Simulation summary

1. β-phase Ga2O3(-201) with an amorphous Al2O3 overlayer, Al atom (bonded to 3 O at 1.79 to 1.93 Å; 1.7 Å from the defect's centre; 2.5 Å into the amorphous Al2O3 from the interface) at an O vacancy (charge 0; 1.9 Å into the amorphous Al2O3 from the interface) in a stack: r2SCAN ΔSCF on HSE06 geometries (remark: atoms' shifts narrowly missed their lab check; one small model of the interface; the glass has partly ordered; the frozen core made Al's shifts 12% off in test molecules) core-level Al 2p binding-energy shift (relative to the same atom without the defect) -0.86 eV
2. monoclinic hafnium oxide, substitutional Al on the Hf site complexed with Cu in an interstitial position, charge +2, atom: Al with 6 O at 1.84 to 2.19 Å and 1 Cu at 2.52 Å, part of the defect: HSE06 ΔSCF on r2SCAN geometries (remark: such values missed their lab check, which had only other elements) core-level Al 2p binding-energy shift (relative to Al on Hf's site at charge -1) 0.67 eV
3. amorphous Al2O3 on amorphous InGaZnO4, Al atom (bonded to 4 O at 1.76 to 1.83 Å; 2.7 Å from the defect's centre; 1.7 Å into the amorphous Al2O3 from the interface) at an O vacancy with added N (charge +4; spin moment 1 μB; 0.4 Å into the amorphous Al2O3 from the interface) in a stack: PBEsol ΔSCF on HSE06 geometries (remark: atoms' shifts narrowly missed their lab check; one small model of the interface; the mean of any spin-split line; includes a wider rearrangement of the stack; an unsure alignment; atoms move off their sites; the passivant doesn't stay bonded at the defect; the frozen core made Al's shifts 12% off in test molecules) core-level Al 2p binding-energy shift (relative to the same atom without the defect) 1.78 eV
4. Ti3AlC–monoclinic HfO2–Ti3AlC junction with all three layers (001)-oriented, Al atom (bonded to 1 O at 1.90 Å and 5 Ti at 2.76 to 3.14 Å; 2.7 Å from the defect's centre; in the electrode's outer plane) at a Ti vacancy (in the electrode's outer plane) in a stack: LAK ΔSCF on r2SCAN geometries (remark: atoms' shifts narrowly missed their lab check; one small model of the interface; atoms move off their sites; the stack's own moments are left out; the frozen core made Al's shifts 12% off in test molecules) core-level Al 2p binding-energy shift (relative to the same atom without the defect) 0.71 eV